Calculated properties

crystal, space group, theory, formation energy [eV/atom]
Ca5Mg4Al, P4/mmm, r2SCAN meta-GGA, -0.1
IrTe5, C2/m, r2SCAN+rVV10, -0.1